hafnium substituting for aluminum near the interface of amorphous HfO₂ on amorphous Al₂O₃, site in the amorphous Al₂O₃ film, 0.4 Å off interface 1, CN = 5 (O) by TASK (remark: one site in one model; shallow levels aren't counted) → most stable defect charge state with the Fermi energy at the amorphous HfO₂ valence-band edge 1 e, most stable charge state when EF lies at the CBM of a-HfO₂ -1 e
an O vacancy with added S near the interface of amorphous HfO2 on amorphous SiO2, 0.3 Å into the amorphous HfO2 from interface 1 by TASK (remark: one site in one model; shallow levels aren't counted; the passivant doesn't stay bonded at the defect; includes a wider rearrangement of the stack; a more oxidized form may be more stable; a charge that is stable in HSE06 wasn't tried in r2SCAN) → most stable defect charge state with the Fermi energy at the amorphous HfO₂ valence-band edge 6 e, most stable charge state when EF lies at the CBM of a-HfO₂ -2 e